crystal & case & theory & remark & result \\
\hline
InGaZnO$_{4}$ (amorphous) & Ga atom (neighbours O at 1.80, 1.86, 1.86 and 1.92 Å; nearest metal Ga at 2.72 Å; 2.75 Å from the defect) at an O vacancy (charge +2; the missing O was bonded to 2 Ga and 1 Zn; nearest metals Ga at 1.6 Å, Zn at 1.9 Å, Zn at 2.5 Å, Ga at 2.8 Å and Zn at 3.1 Å) & HSE06 ΔSCF on r2SCAN geometries & not checked against measurements; a learned potential made the glass; includes a lasting rearrangement of the glass; without the cell's charged background, about 0.2 eV higher per unit of positive charge & core-electron binding energy shift ΔCEBE of Ga 2p from the Ga mean in the defect-free film 0.27 eV \\
amorphous SiO$_{2}$ with 4.1 OH/nm² & tricarbonyl(cycloheptatriene)molybdenum adsorbed on a full inhibitor layer of trimethoxy(propyl)silane (bound by Si(nPr)(OMe)3 + H* → SiC5H13O2* + CH4O; 2.8 per nm²), 1.45 nm² cell & HSE06-D3(BJ)//r2SCAN+rVV10 & not checked against measurements; one patch of a glass that a learned potential made; the slab has a lower form & molecular adsorption energy, E(surface + molecule) − E(surface) − E(molecule) -0.63 eV \\